Calculated properties

crystal, system, method, remark, "core-level Mo 3d5/2 binding energy (from the Fermi level, calibrated to one measured line) [eV]", core-level Mo 3d5/2 binding-energy shift (relative to the substrate's own line) [eV]
"Mo(110), with half a layer of O in threefold hollows (2×1)", "surface Mo atom (bonded to H, O and 10 Mo, and to S of the adsorbate; 1.1 Å below the adsorbate-free surface's top heavy atom) beside reacted BuSH (split into C4H9S (on Mo) and H (on Mo)), coverage 0.89 per nm²", RPBE ΔSCF on r2SCAN+rVV10 geometries, "its lab check passed, but had no case like this; other products may be lower", 228.07, 0.18